DFT results

Co4Fe3Pt (I4/mmm), neutral cobalt antisite on the iron site (14-fold site), supercell size: 32 atoms, reference: pure elements; MACE-MPA-0 (machine-learned potential); formation energy 0.34 eV
Hf2TaPt9 (P4/mmm), neutral Pt vacancy (site 2 of 4), 24-atom cell, from the pure elements; DFT (PBEsol); formation energy 2.09 eV
B6MoV2 (P6/mmm), neutral molybdenum vacancy, supercell size: 54 atoms, reference: pure elements; SevenNet-l3i5 (machine-learned potential); formation energy 0.78 eV
Al4CuInO8 (F-43m), neutral fluorine in an interstitial position, supercell size: 28 atoms, reference: pure elements; DFT (r2SCAN); formation energy -0.83 eV